Calculated properties

Compound, Case, Functional, Highest occupied orbital energy (0.45 Å apart) [eV], Highest occupied orbital energy (0.5 Å apart) [eV], Highest occupied orbital energy (0.6 Å apart) [eV], Highest occupied orbital energy (0.7 Å apart) [eV], Highest occupied orbital energy (0.8 Å apart) [eV], Highest occupied orbital energy (0.9 Å apart) [eV]
an isolated pair of neutral Lu and Pb atoms, lowest electronic state found, scalar-relativistic r2SCAN, -4.02, -3.77, -3.84, -4.92, -4.85, -4.73